{"compound": "Sb_Ge substitutional impurity in free-standing monolayer GeSe with a puckered honeycomb lattice", "method": "rev-vdW-DF2", "remark": "the same atoms are lower as another defect; an unsure charge correction; such values missed their lab check", "double acceptor level (1-/2-) above Ev [eV]": 1.72, "double acceptor level (1-/2-) below Ec [eV]": -0.54, "defect level ε(-1/-2) with respect to the vacuum level [eV]": -2.99}
{"compound": "clean Mo(110)", "system": "ordered monolayer of the thiol C11H24OS (R-SH → RS* + ½ H2, R = 11-hydroxyundecyl), areal density 4.09 nm⁻², 2-molecule supercell", "method": "BEEF-vdW on rev-vdW-DF2 geometries", "remark": "this kind of calculation missed its lab check; such changes were mostly too negative", "change in work function after coating (Δφ) [eV]": -2.92}
{"compound": "the gas-phase dissociative electron attachment e⁻ + PtCl2(CO) → PtCl(CO) + Cl⁻", "method": "r2SCAN-D4//ωB97X-D3(BJ)", "remark": "not checked against measurements", "thermodynamic energy threshold E_thr at 0 K [eV]": -0.77}
{"compound": "zirconium-doped wurtzite GaN (6.25% of the cation sites) with 2.08% compensating cation vacancies", "system": "fully relaxed, single Ga44Zr3N48 SQS", "method": "HSE06", "remark": "this method missed its lab check", "theoretical E_gap (counting any defect levels) [eV]": 2.22}
{"compound": "electron-attachment-induced ligand dissociation of gaseous MoO2Cl2(py) into MoO2Cl2⁻ and py", "system": "py: pyridine", "method": "r2SCAN-D4//ωB97X-D3(BJ)", "remark": "not checked against measurements", "thermodynamic energy threshold E_thr at 0 K [eV]": -1.62}
{"compound": "Σ43 (335)[1-10] symmetric tilt grain boundary in rock-salt HfN", "method": "RPBE", "remark": "not checked against measurements", "grain boundary energy [J/m^2]": 1.631}
{"compound": "bixbyite scandium oxide", "system": "Li in an interstitial position", "method": "r2SCAN", "remark": "this charge state isn't settled", "Q_Bader(Li), q = -1 [e]": 0.88, "Q_Bader(Li), q = -2 [e]": 0.88, "Q_Bader(Li), q = -3 [e]": 0.88}
{"compound": "V_O near the a-Al2O3/β-Ga2O3(-201) interface", "system": "1.1 Å into the amorphous Al2O3 from interface 1, total charge 0, reaction: the O vacancy + H2 → 2 H on its cations", "method": "r2SCAN+rVV10", "remark": "one path at one site in one model; not checked against measurements", "EIS − E(site⁰) − E(H2, gas) [eV]": 1.33, "ETS relative to neutral site + H2(g) [eV]": 1.72, "ΔEFS vs. neutral site + H2(g) [eV]": -0.87}
{"compound": "diamond-cubic Ge", "space_group": "Fd-3m", "system": "vacancy of Ge, at the measured lattice, charge -3, spin 1/2, about C1 symmetry, nucleus: Ge with 3 Ge at 2.49 to 2.53 Å, with the most spin", "method": "r2SCAN on HSE06 geometries", "remark": "probably depends on the cell's size; sensitive to the k-mesh", "spin-up minus spin-down electron count in the atom's Voronoi cell [electrons]": 0.161}
{"compound": "bare Cu(100)", "system": "ordered monolayer of the phosphonic acid C8H19O3P (R-PO(OH)2 → RPO3H* + ½ H2, R = octyl), 3.94 molecules per nm², 1 per cell", "method": "rev-vdW-DF2", "remark": "not checked against measurements", "energy change per molecule on reaction of the gas with the uncoated surface (negative if energy is released) [eV]": -2.18, "monolayer formation energy per unit area from the uncoated surface and the gas (negative if favourable) [eV/nm²]": -8.6, "surface work function prior to functionalisation [eV]": 4.86}
{"compound": "gaseous trichloro(propyl)silane (Si(nPr)Cl3)", "system": "C atom (bonded to 2 H, C and Si), in the isolated-molecule limit", "method": "PBEsol ΔSCF on r2SCAN+rVV10 geometries", "C 1s binding energy (referenced to the vacuum level, calibrated to one measured line) [eV]": 290.70, "shift in C 1s core ionisation energy relative to carbon attached to 4 H in CH4 gas [eV]": -0.14}
{"compound": "gas-phase reaction Be(NH2)2 → Be(NH2) + NH2", "method": "CCSD(T)//PBE0-D3(BJ)", "remark": "not checked against measurements", "bond dissociation enthalpy (BDE) at 298 K [kJ mol⁻¹]": 487.5}
{"compound": "low-density non-crystalline InGaZnO4 (mass density 5.53 g/cm³)", "system": "O atom (bonded to 2 Ga and 1 Zn; 3.08 Å from the defect) at an O vacancy holding two H (charge 0; as two H on metals; the missing O was bonded to 1 In, 1 Ga and 1 Zn; nearest metals Zn at 2.6 Å, In at 2.6 Å, Ga at 2.7 Å, Zn at 2.9 Å and Zn at 3.2 Å)", "method": "HSE06 on r2SCAN geometries", "remark": "such values missed their lab check; a learned potential made the glass", "C_Q(¹⁷O) [MHz]": 5.40}
{"compound": "wurtzite zinc oxide", "system": "F in an interstitial position, -1 charge state, 1 × 10²⁰ defects per cm³, excluding scattering by free carriers, isotropic average", "method": "r2SCAN + T-matrix and Boltzmann transport", "remark": "this method missed its lab check on dopants that give free carriers; the defect's scattering is probably a little low", "κL reduction at room temperature [%]": 24, "1/κ_defective − 1/κ_pristine at room temperature [m K/kW]": 6.4}
{"compound": "gas-phase dissociative ionization e⁻ + IrCp(PMe3) → IrCp⁺ + PMe3 + 2 e⁻", "method": "PBE0-D3(BJ)//ωB97X-D3(BJ)", "remark": "not checked against measurements", "thermodynamic energy threshold E_thr at 0 K [eV]": 9.44}
{"compound": "antipolar orthorhombic (Pbca) ZrO2 with La on 12.5% of the cation sites and compensating vacancies on 3.12% of the O sites", "system": "stress-free, one quasi-random Zr28La4O62 cell", "method": "PBEsol", "remark": "not checked against measurements", "shortest axis of the pseudocubic unit cell [Å]": 5.125, "intermediate pseudocubic lattice parameter [Å]": 5.177, "longest pseudocubic lattice parameter [Å]": 5.235}